First-principles data

Q: What does HSE06-D3(BJ)//r2SCAN+rVV10 give for the reaction Zr(CF3COO)2* + CF3COOH(g) → Zr(CF3COO)3* + H* (on O) at a top Zr atom (originally bonded to 6 O) on clean (-111)-oriented slab of monoclinic ZrO2 (A = 1.33 nm² per surface cell) (remark: not checked against measurements; a state may be metastable)?
A: The ligand uptake energy (negative = exothermic) is -1.85 eV.